According to r²SCAN, tetragonal V2PdPt [P4/mmm] has a total DOS at the Fermi energy calculated with SOC of 0.91 per eV per atom.